With r²SCAN+rVV10, we obtain for P6/mmm YB2(10-10) on C2/m TaTe2(20-1) a work of separation (WoS) of 1.80 J m-2, a minimum distance across the interface d_min of 3.19 Å and a Φ(YB₂) − Φ(TaTe₂) of -1.86 eV.

With DFT (r2SCAN), we obtain for the (0001) facet of CsRb₂YNb₂O₈ in P3̄m1 a surface formation energy of 0.37 J m-2.

Calculations on Ni(111) [Fm3̄m] deposited on NaBr(100) [Fm3̄m] with r²SCAN+rVV10 yield a minimum distance across the interface d_min of 2.67 Å and an interfacial dipole shift of 1.63 eV.

Calculations on Ga₂O₃(0001) [R3̄c] covered by La(0001) [P6₃/mmc] with r²SCAN+rVV10 with HSE06 band edges (remark: this method failed a lab check: a barrier's change between two metals on one substrate) yield an electron injection barrier of 0.326 eV and a hole injection barrier of 4.31 eV.

Calculations on SrS(100) [Fm3̄m] covered by BaNb₇O₉(001) [P4/mmm] with r²SCAN+rVV10 with HSE06 band edges (remark: this method failed a lab check: a barrier's change between two metals on one substrate) yield an electron injection barrier of 1.55 eV and a hole injection barrier of 1.87 eV.

Calculations on Nb₃Al₂C(110) [P4₁32] deposited on BaSnO₃(110) [Pm3̄m] with r²SCAN+rVV10 yield a minimum distance across the interface d_min of 1.77 Å and an interfacial dipole shift of -0.581 eV.

Calculations on InAs/InAlAs (In fraction 0.25) on a (001) InP substrate with HSE06+SOC yield a conduction-band offset (In₀.₂₅Al₀.₇₅As minus InAs) of 0.980 eV, a valence-band offset (InAs minus In₀.₂₅Al₀.₇₅As) of 0.455 eV, a computed band gap Eg of InAs of 0.319 eV and a computed band gap Eg of In₀.₂₅Al₀.₇₅As of 1.75 eV.

With r²SCAN+rVV10 with HSE06 band edges, we obtain for SrS(100) [Fm3̄m] covered by MoB(001) [I4₁/amd] (remark: this method failed a lab check: a barrier's change between two metals on one substrate) an electron injection barrier of 1.10 eV and a hole injection barrier of 2.31 eV.